When the aqueous conversion of [La(C2H3O2)(OH)(H2O)7]⁺ (capped square antiprismatic, singlet, ligand bound by 1 carboxyl O) to [La(C2H3O2)(OH)(H2O)6]⁺ (dodecahedral, singlet, ligand bound by 1 carboxyl O) (balanced by liquid water; ligand, in any protonation state: acetate) is calculated with ωB97M-V/SMD//B3LYP-D4 with no outer waters (remark: not checked against measurements), the standard Gibbs energy change at 25 °C is -2.3 kJ/mol.

When an In atom (bonded to 5 O; 3.31 Å from the defect) at an O vacancy holding one H (charge +1; as H on metal; the missing O was bonded to 2 In, 1 Ga and 1 Zn; nearest metals Ga at 1.8 Å, Zn at 2.3 Å, In at 2.6 Å, In at 2.9 Å and In at 3.1 Å) in amorphous phase of In-Ga-Zn-O with 3:1:1 cation stoichiometry is calculated with r2SCAN (remark: such values missed their lab check, which had only other elements; a learned potential made the glass; the sign means little, as η is near 1), the quadrupole coupling C_Q of ¹¹⁵In is 124 MHz and the field-gradient asymmetry η is 0.92.